First-principles data

Task: estimate the PBE result for a (100)-oriented ordered Ta0.5Nb0.5C surface (No. 12) (9.0 Å film).
Answer: avg. NN distance rNN 2.139 angstrom, separation of the film's two opposite outermost atomic planes 6.814 angstrom and shortest interatomic contact 2.046 angstrom